Calculated properties

| Compound | Space group | Functional | Remark | Result |
|---|---|---|---|---|
| Sc2MoN | Pmm2 | r²SCAN | - | cell volume per atom 15 Å³/atom |
| RbNaCoMnSe3 | P21/m | r²SCAN | - | net magnetization 0.0 μ_B/atom |
| Ca3ZrO5 | C2/m | r²SCAN | - | calculated direct band gap 4.53 eV |
| Ni2AlSi | P4/mmm | r²SCAN | - | rigidity modulus 80.7 GPa; Young's modulus 213 GPa |
| MgAuBi | F-43m | r2SCAN+rVV10 | - | net magnetization 0.0 μ_B/atom |
| K2ReCl2F4 | Pnma | r²SCAN | - | cell volume per atom 22 Å³/atom |
| CoFe2GeTe2 | R3m | r²SCAN | the magnetic order is undecided | largest atom-resolved magnetic moment 2.99 Bohr magnetons; Js 0.00 T; absolute value of the spin polarization at EF 0.00 %; magnetic energy difference ΔE = E_other − EFM (lowest-energy other order) -3 meV per magnetic atom |
| Co2Be | I4/mmm | r²SCAN | - | largest atom-resolved magnetic moment 1.97 Bohr magnetons; Js 0.00 T; absolute value of the spin polarization at EF 0.00 %; magnetic energy difference ΔE = E_other − EFM (lowest-energy other order) -6 meV per magnetic atom |